According to HSE06, the (110) surface of ScZrPtPd (F-43m) (7.0 Å film) (remark: doubtful) has a vacuum work function of 3.63 eV.

At the r2SCAN+D3(BJ) level, monoclinic Ti3VC2N2(010) surface (C2/m, #12) (d_slab = 7.5 Å) shows a vacuum work function of 3.58 eV.

According to mBEEF, a slab model of the (001) surface of intermetallic ZrIr4Sn6 (~10 Å thick, indexed on the ordered crystal's axes) has a vacuum work function of 4.86 eV.

According to HSE06, orthorhombic intermetallic Ca2NiCuSn4(010) surface (Amm2, #38) (d_slab = 8.7 Å) has a vacuum work function of 3.74 eV.

At the HSE06 level, the (110) surface of AgCu2GaS4 (Pmn21) (9.7 Å film) shows a vacuum work function of 6.16 eV.

According to r2SCAN, the (010) surface of W3Mo2Ni (Amm2) (4.8 Å film) has a vacuum work function of 4.27 eV.

At the HSE06 level, tetragonal intermetallic Ta2W(001) surface (I4/mmm, #139) (d_slab = 14.6 Å) shows a vacuum work function of 3.97 eV.

According to PBEsol, a slab model of the (110) surface of intermetallic LaYRhCu (roughly 10 angstroms thick) has a vacuum work function of 2.85 eV.

According to HSE06, tetragonal intermetallic Y4ScAg5(110) surface (P4/mmm, #123) (d_slab = 7.4 Å) has a vacuum work function of 3.25 eV.

According to r2SCAN+SOC, the (110) surface of MgSnBi2 (I-42d) (14.2 Å film) has a vacuum work function of 4.19 eV.

At the r2SCAN+SOC level, rhombohedral intermetallic In5Bi(10-10) surface (R32, #155) (d_slab = 6.6 Å) (remark: doubtful: the cells may differ in a second way, such as a distortion that only some of them made, so their differences needn't come from the stated change) shows a vacuum work function of 3.97 eV.

According to r2SCAN+rVV10, tetragonal intermetallic MgPt2In(100) surface (I4/mmm, #139) (d_slab = 8.3 Å) has a vacuum work function of 4.25 eV.

At the WC level, hexagonal intermetallic Co4PdNi(11-20) surface (P-6m2, #187) (d_slab = 5.1 Å) shows a vacuum work function of 4.21 eV.

According to HSE06, the (001) surface of TaNb2O6 (P42/mnm) (13.1 Å film) has a vacuum work function of 3.11 eV.

According to r2SCAN+SOC, tetragonal intermetallic Au2Ag(001) surface (I4/mmm, #139) (d_slab = 18.4 Å) has a vacuum work function of 4.97 eV.

At the r2SCAN level, the (001) surface of Sr2Au (Pnnm) (4.5 Å film) shows a vacuum work function of 2.78 eV.

According to PBEsol, rhombohedral ordered Mg0.5Zn0.5HfPt2(10-10) surface (R-3m, #166) (d_slab = 3.9 Å) has a vacuum work function of 4.16 eV.

According to HSE06, the (100) surface of TiWNi2Si2 (P21/m) (12.1 Å film) has a vacuum work function of 2.79 eV.

According to SCAN+rVV10, monoclinic barium silver antimonide BaAg3Sb2(110) surface (C2/m, #12) (d_slab = 13.2 Å) has a vacuum work function of 3.53 eV.

According to r2SCAN, the (001) surface of Au3In2Bi2 (C2/m) (11.5 Å film) has a vacuum work function of 3.93 eV.

At the rVV10 level, an atomically thin sheet of orthorhombic GeSSe (Pmm2, #25) (2-layer) (remark: doubtful) shows a vacuum work function of 4.56 eV.

According to PBEsol, a slab model of the (0001) surface of intermetallic Au2In3 (roughly 13 angstroms thick) has a vacuum work function of 3.85 eV.

According to PBEsol, the (11-20) surface of Y3Sc2 (R-3m) (3.4 Å film) has a vacuum work function of 3.04 eV.

At the r2SCAN level, orthorhombic intermetallic Sr2CaAu(001) surface (Pnma, #62) (d_slab = 10.7 Å) shows a vacuum work function of 2.54 eV.

At the HISS level, tetragonal intermetallic Ca4Mg(001) surface (P-42_1c, #114) (d_slab = 15.4 Å) shows a vacuum work function of 2.81 eV.

At the r2SCAN+SOC level, hexagonal intermetallic Mg3La3PdIn2(10-10) surface (P-62m, #189) (d_slab = 6.6 Å) shows a vacuum work function of 2.70 eV.

At the HSE06 level, the (11-20) surface of TaVB4 (P6/mmm) (6.1 Å film) shows a vacuum work function of 5.07 eV.

At the PBEsol level, tetragonal intermetallic MoRh2Al(110) surface (P4/mmm, #123) (d_slab = 9.9 Å) shows a vacuum work function of 4.69 eV.

According to r2SCAN, rhombohedral intermetallic Ru3Rh3Co(11-20) surface (R3m, #160) (d_slab = 6.6 Å) has a vacuum work function of 4.39 eV.

At the BEEF-vdW level, a slab model of the (100) surface of intermetallic RuIn3 (ca. 7 Å thick, outermost indium exchanged for cadmium) shows a vacuum work function of 4.02 eV.

According to PBEsol, rhombohedral intermetallic Pd2NiSn4(10-11) surface (R-3m, #166) (d_slab = 7.2 Å) has a vacuum work function of 4.31 eV.

According to PBEsol, monoclinic intermetallic IrIn(100) surface (C2/m, #12) (d_slab = 6.5 Å) (remark: doubtful: the cells may differ in a second way, such as a distortion that only some of them made, so their differences needn't come from the stated change) has a vacuum work function of 4.12 eV.